Calculated properties

Task: estimate the r2SCAN result for Co₄Ni₈Ga [C2/m, no. 12].
Answer: shear modulus 96 GPa and Young's modulus 251 GPa

Task: estimate the r2SCAN+U result for W₃Si₂O₁₃ [P1, no. 1] (remark: without LO-TO splitting).
Answer: highest zone-center phonon frequency 1220 cm⁻¹

Q: What does Boltzmann equation in PET-MAD, on a structure that the potential relaxed and DFT didn't give for AuSi₂Sb₃ [Imm2, no. 44] (temperature: 300)?
A: The share of the lattice thermal conductivity that is tunnelling between modes at 300 K by the Boltzmann equation in a learned potential is 2.30 %, the share of the heat-carrying phonons' scattering that is by four-phonon collisions at 300 K by the Boltzmann equation in a learned potential is 21.9 %, the free path beyond which half of the heat is carried at 300 K by the Boltzmann equation in a learned potential is 35.6 nm, the lattice thermal conductivity along a at 300 K by the Boltzmann equation in a learned potential is 2.11 W/(m K), the lattice thermal conductivity along b at 300 K by the Boltzmann equation in a learned potential is 2.76 W/(m K) and the lattice thermal conductivity along c at 300 K by the Boltzmann equation in a learned potential is 2.30 W/(m K).

Q: What does r2SCAN give for Na4RhH4 [I4/m]?
A: The formation energy is -0.3 eV per atom.